Na3Ba2V2Se8 (P1) was studied in r2SCAN, where its maximum on-site magnetic moment equals 0.91 μB, its μ_0M equals 0.03 T and its energy of the lowest non-ferromagnetic order relative to the ferromagnetic state equals 0.0 meV per magnetic atom.

Within PBE, LaSn2 (I41/amd) is found to have a mass per unit volume of 7.07 g/cc, an E_compound − E_competing phases of 13 meV/atom, a cohesion energy of 4.19 eV per atom and a N(E_F) of 0.60 per eV per atom.

trigonal GST-147 was studied in optB86b-vdW, where its enthalpy of formation equals -0.1 eV per atom. As measured, GeSb4Te7 (P-3m1) has a formation enthalpy of -135.32 kJ/mol, or -0.11687 eV/atom (layered tetradymite-like, 298 K, silver-saturated, extrapolated from 455-505 K, EMF of galvanic cells).

Within r2SCAN, potassium calcium fluoride (P4/mmm) is found to have a mass per unit volume of 2.84 g/cc and a cohesion energy of 4.69 eV per atom. Measurements on KCaF3 (Pnma) find a density of 2.67 g/cm³ (single crystal, laser host, lightly Yb-doped).

Within r2SCAN, Ti4Mn6NiSi (P-3m1) is found to have an enthalpy of formation of -0.3 eV per atom.

Within r2SCAN, CsNaMgI4 (I-4) is found to have a calculated smallest direct gap of 4.57 eV.

HfTa2Ni2Si3 (Cmcm) was studied in PBE, where its E_compound − E_competing phases equals 7 meV/atom.

Cr2B5 (P-6m2) was studied in PBE, where its volume equals 8 Å³/atom.